Computed values

With DFT-LDA, we obtain for SnSiGe5C (No. 6) (remark: doubtful: it includes the strain energy of another functional's geometry) a ΔH_mix relative to SnSi6C (Pm) and SnGe6C (Pm) of 13.35 meV/atom.